DFT results

Calculations on N on O's site near the interface of SiO2 on Si(001) (0.5 Å from interface 2 in a-SiO₂, coordinated by 2 Si) with r2SCAN (remark: one site in one model; shallow levels aren't counted) yield a stable charge with the Fermi level at the VBM of Si of 0.00 e and a stable charge with the Fermi level at the CBM of Si of -1 e. Calculations on an O vacancy near the interface of HfO2/SiO2 on Si(001) (model 2) (0.1 Å into amorphous SiO₂ from interface 3 (second SiO₂/HfO₂ interface), site bonded to 1 Hf and 1 Si) with HISS (remark: one site in one model; shallow levels aren't counted; a nearby site is lower; a lower state of another sort isn't counted; includes a wider rearrangement of the stack) yield a stable charge with the Fermi level at the VBM of Si of 2 e and a stable charge with the Fermi level at the CBM of Si of 0.00 e.